First-principles data

Zr5Sb4 (P63/mcm) (-3% biaxial strain in the (11-20) plane) was studied in r²SCAN, where its out-of-plane strain ε⊥ for the (11-20) orientation equals 2.927 %.